Calculations on cubic SrTiO$_3$ (Pm-3m) containing 6.2×10²⁰ cm⁻³ substitutional Sb on Ti sites (3.7% site fraction) (periodic charge-neutral doping, pristine r2SCAN lattice constants, SOC not included) with DFT-r2SCAN (remark: not checked against measurements; forms that distort the whole host were lower) yield a change in VBM energy due to doping, with the host atom cores as reference of -0.047 eV, a VBM spectral weight of 100 %, a Sb contribution to the valence band maximum of 0.0 %, a change in CBM energy due to doping, with the host atom cores as reference of 0.062 eV, a spectral weight retained by the conduction band edge of 92 % and a Sb contribution to the conduction band minimum of 0.1 %.
With HSE06 on r2SCAN geometries, we obtain for β-Ga$_2$O$_3$ (C2/m) with 8.33% V occupancy of the Ga sublattice (N_V = 3.2×10²¹ cm⁻³) (uncharged dopants in a regular array, each next to 6 oxygen atoms, r2SCAN lattice as before doping, SOC ignored) (remark: not checked against measurements) a change in VBM energy due to doping, with the host atom cores as reference of -0.019 eV, a VBM spectral weight of 98 %, a V contribution to the valence band maximum of 0.3 %, an exchange splitting of the valence band maximum (minority minus majority spin) of 0.007 eV, a change in CBM energy due to doping, with the host atom cores as reference of 0.229 eV and a spectral weight retained by the conduction band edge of 96 %.
With TASK on r2SCAN geometries, we obtain for BAs (F-43m) at 6.25% C occupancy of the As site (2.3×10²¹ C atoms per cm³) (periodic charge-neutral doping, pristine r2SCAN lattice constants, SOC not included) (remark: not checked against measurements) a change in VBM energy due to doping, with the host atom cores as reference of 0.104 eV, a VBM spectral weight of 95 %, a C contribution to the valence band maximum of 3.7 %, a change in CBM energy due to doping, with the host atom cores as reference of 0.116 eV, a spectral weight retained by the conduction band edge of 98 % and a C contribution to the conduction band minimum of 0.6 %.
With TASK on r2SCAN geometries, we obtain for wurtzite CdS, space group P6₃mc (No. 186), doped with I at 2.78% of the S sites (5.5×10^20 cm^-3) (non-SOC calculation, ordered array of charge-neutral dopants, undoped r2SCAN+rVV10 cell parameters) (remark: not checked against measurements) a change in VBM energy due to doping, with the host atom cores as reference of -0.014 eV, a VBM spectral weight of 96 %, an I contribution to the valence band maximum of 0.7 %, a change in CBM energy due to doping, with the host atom cores as reference of -0.057 eV, a spectral weight retained by the conduction band edge of 99 % and an I contribution to the conduction band minimum of 0.7 %.